According to r2SCAN meta-GGA, a (100) slab of Zr8Au (I4/mmm, #139) (14.3-Å-thick slab) has a D(E) averaged from about 0.2 eV below to about 0.2 eV above E_F of 1.184 states/eV per atom.
At the DFT (PBEsol) level, a film with its surfaces parallel to the (001) planes of MnBiSe2Br (thickness ~13 Å, In replacing the outermost Bi atoms) shows a net spin moment of 0.80 μ_B/atom.